{"compound": "CSnTi2Zr", "space_group": "P4/mmm, tetragonal", "method": "r2SCAN meta-GGA", "ΔHf [eV/atom]": -0.66}
{"compound": "Br6Cs2LiTl", "space_group": "Fm-3m, cubic", "method": "r²SCAN+rVV10", "ΔHf [eV/atom]": -1.45}
{"compound": "NiRuGe4", "space_group": "I4/mcm", "method": "r2SCAN meta-GGA", "ΔHf [eV/atom]": -0.09}
{"compound": "Al2Cu8Ge", "space_group": "C2/m, monoclinic", "method": "r2SCAN meta-GGA", "ΔHf [eV/atom]": -0.11}
{"compound": "As2NbNi4", "space_group": "P42/mnm, tetragonal", "method": "r2SCAN meta-GGA", "ΔHf [eV/atom]": -0.34}
{"compound": "Mg3Pd4Sc", "space_group": "P4/mmm, tetragonal", "method": "r2SCAN meta-GGA", "ΔHf [eV/atom]": -0.78}
{"compound": "LiNbRb2Se4", "space_group": "Fddd, orthorhombic", "method": "r²SCAN+rVV10", "ΔHf [eV/atom]": -1.27}
{"compound": "Ta5RhPt4", "space_group": "P4/mmm", "method": "r2SCAN meta-GGA", "ΔHf [eV/atom]": -0.65}
{"compound": "Ti10GeSb6", "space_group": "P-31m", "method": "r2SCAN meta-GGA", "ΔHf [eV/atom]": -0.62}
{"compound": "CrP2RbSSe6", "space_group": "C2, monoclinic", "method": "r²SCAN+rVV10", "ΔHf [eV/atom]": -0.55}
{"compound": "AlPd6Ti", "space_group": "P4/mmm, tetragonal", "method": "r2SCAN meta-GGA", "ΔHf [eV/atom]": -0.66}
{"compound": "FeLaY2", "space_group": "Pnma, orthorhombic", "method": "r2SCAN meta-GGA", "ΔHf [eV/atom]": 0.13}